Pd5NiGeSi2 (space group No. 38), (010) facet, 11.3 Å thick by DFT-HSE06 (remark: doubtful: it includes the strain energy of another functional's geometry) -> surface energy 1.47 J/m²